Calculated properties

Crystal; Case; Method; Remark; net GPC (Rh, 200 °C) [atoms/nm²]; net GPC (Rh, 300 °C) [atoms/nm²]; net GPC (Rh, 400 °C) [atoms/nm²]
thermal atomic layer deposition of Rh on Rh(111) using [RhCl(CO)2]2 and N2O; doses: 10 Pa for 2 s then 100 Pa for 10 s, with 5 s purges; a mean-field microkinetic model on RPBE//rev-vdW-DF2 (worse than guessing on published processes); "this model missed its lab check; the model has no sink for the precursor's carbon, so any that stays limits growth; unlimited, CVD-like growth from an endless supply of gas"; 10; 880; 2700